{"compound": "orthorhombic Mn-Au compound MnAu5", "space_group": "Cmmm, orthorhombic", "method": "r2SCAN", "bulk modulus B [GPa]": 143}
{"compound": "cubic francium protactinium telluride (FrPaTe3)", "space_group": "Pm-3m, cubic", "method": "r2SCAN+rVV10", "splitting of the top two valence bands [eV]": 0.00}
{"compound": "triclinic C15H12BrN3O", "space_group": "P-1, triclinic", "method": "r2SCAN+rVV10", "abs(CQ) for Br [MHz]": 537, "frequency of the uppermost Br NQR line [MHz]": 269}
{"compound": "triclinic C5H6N2O5", "space_group": "P-1, triclinic", "method": "r2SCAN+rVV10", "average atomic basin volume of carbon from Bader analysis [Å3]": 6.4, "average atomic basin volume of hydrogen from Bader analysis [Å3]": 2.5, "average atomic basin volume of oxygen from Bader analysis [Å3]": 17.0, "average atomic basin volume of nitrogen from Bader analysis [Å3]": 13.0}
{"compound": "tetragonal Y-Hf-Co compound YHf2Co3", "space_group": "P4/mmm, tetragonal", "method": "r2SCAN", "N(EF) including spin-orbit coupling [per eV per atom]": 0.34, "SOC-corrected cohesive energy [eV/atom]": 5.33}
{"compound": "orthorhombic lutetium tantalum oxide (Lu3TaO7)", "space_group": "C2221, orthorhombic", "method": "r2SCAN", "splitting of the top two valence bands [eV]": 0.05}
{"compound": "TiNiCuGa", "space_group": "F-43m", "method": "r2SCAN", "E_f [eV/atom]": -0.43}
{"compound": "orthorhombic Zr-V-W-Fe compound Zr4V3WFe4", "space_group": "Amm2, orthorhombic", "method": "r2SCAN", "mean net atomic charge of Zr from Bader analysis [e]": 1.25, "mean net atomic charge of V from Bader analysis [e]": 0.13, "mean net atomic charge of W from Bader analysis [e]": -1.59, "mean net atomic charge of Fe from Bader analysis [e]": -0.95}
{"compound": "monoclinic Li2FeAsO7C", "space_group": "P21/m, monoclinic", "method": "r2SCAN+U", "electric field gradient Vzz at Li [×10²¹ V/m²]": 0.12, "asymmetry parameter of the electric field gradient at Li": 0.79, "abs(CQ) for Li [MHz]": 0.116, "frequency of the uppermost Li NQR line [MHz]": 0.064, "electric field gradient Vzz at Fe [×10²¹ V/m²]": 3.17, "asymmetry parameter of the electric field gradient at Fe": 0.54}
{"compound": "orthorhombic Sr-Pd-Sn compound SrPdSn2", "space_group": "Cmcm, orthorhombic", "method": "r2SCAN", "abs(CQ) for Pd [MHz]": 49.1, "frequency of the uppermost Pd NQR line [MHz]": 14.3, "electric field gradient Vzz at Sn [×10²¹ V/m²]": 11.4, "asymmetry parameter of the electric field gradient at Sn": 0.37}
{"compound": "tetragonal lanthanum gold zinc germanide (LaAuZn2Ge)", "space_group": "I4mm, tetragonal", "method": "r2SCAN", "interband ε2 averaged over 800–2500 nm": 20}
{"compound": "CaYCuSi3", "space_group": "Fmmm", "method": "r2SCAN", "Fermi-level density of states [per eV per atom]": 0.34}
{"compound": "tetragonal Mg-Ta-Pt compound Mg3TaPt4", "space_group": "P4/mmm, tetragonal", "method": "r2SCAN", "interband ε2 at 0.5 eV": 66, "interband ε2 at 0.75 eV": 41, "interband ε2 at 1 eV": 39, "interband ε2 at 1.25 eV": 39, "interband ε2 at 1.5 eV": 31, "interband ε2 at 2 eV": 15}
{"compound": "cubic lutetium rhodium germanide (Lu4Rh7Ge6)", "space_group": "Im-3m, cubic", "method": "r2SCAN", "abs(CQ) for Ge [MHz]": 10.2, "frequency of the uppermost Ge NQR line [MHz]": 1.71}
{"compound": "HfZr2TaN", "space_group": "P4/mmm", "method": "r2SCAN", "real permittivity ε′ at 633 nm": -0.66, "absorptive part ε2 of the complex permittivity for 633 nm light": 22}
{"compound": "orthorhombic calcium magnesium vanadium oxide (CaMg14VO16)", "space_group": "Pmmm, orthorhombic", "method": "r2SCAN+U", "calculated band-gap energy [eV]": 2.09}
{"compound": "hexagonal Mn4Sb3Te", "space_group": "P-6m2, hexagonal", "method": "r2SCAN", "ρλ along the worst axis [×10⁻¹⁶ Ω m²]": 248}
{"compound": "tetragonal Ba3GeS5", "space_group": "I4/mcm, tetragonal", "method": "r2SCAN+rVV10", "ΔE_hull [meV atom⁻¹]": 18, "E_coh [eV/atom]": 4.79, "crystal density [g/cm3]": 4.40, "measured": "Ba3GeS5 (orthorhombic, Pnma): density = 4.329 g/cm³ (single crystal, calculated from lattice parameters, X-ray)"}
{"compound": "Ce5Ho3N8", "space_group": "R-3m", "method": "HSE06", "remark": "4f moments left out", "maximum magnitude of the atomic-sphere moment μ(Ce) [Bohr magnetons]": 0.88}
{"compound": "monoclinic silver nickel selenide (AgNiSe3)", "space_group": "C2/m, monoclinic", "method": "r2SCAN", "elastic modulus c46 [GPa]": 6.1}
{"compound": "monoclinic BaPdSe2O6", "space_group": "C2/c, monoclinic", "method": "r2SCAN", "average electron effective mass [m_e]": 3.50}
{"compound": "Sn2SeS3", "space_group": "R-3m", "method": "r2SCAN with spin–orbit coupling", "VB spin splitting [meV]": 0.00, "k-linear spin-splitting coefficient of the valence band [eV Å]": 0.00, "conduction-band spin splitting [meV]": 0.00, "conduction-band spin-splitting coefficient α [eV Å]": 0.00}
{"compound": "triclinic C18H20CuN6O8", "space_group": "P-1, triclinic", "method": "HSE06", "calculated band-gap energy [eV]": 3.80}
{"compound": "Ba3MgPu2O9", "space_group": "P-3m1", "method": "r2SCAN+U", "net spin moment [Bohr magnetons per atom]": 0.00}